Computed values

formula & symmetry & case & functional & remark & isotropic ¹⁷⁷Hf hyperfine coupling a [MHz] & axial ¹⁷⁷Hf hyperfine coupling b (A∥ = a + 2b) [MHz] \\
\hline
monoclinic hafnia & P2$_1$/c, No. 14 & strontium–vacancy complex (SrHf–VO), charge -1, spin 1/2, on the O site with 3 Hf at a mean 2.08 Å, about C1 symmetry, nucleus: Hf with 6 O at 2.05 to 2.18 Å, with the most spin & PBEsol on HSE06 geometries & hardly checked against measurements for such a metal; the orbital term is left out, and may be large; the isotropic part lacks core polarization & 226 & 14.2 \\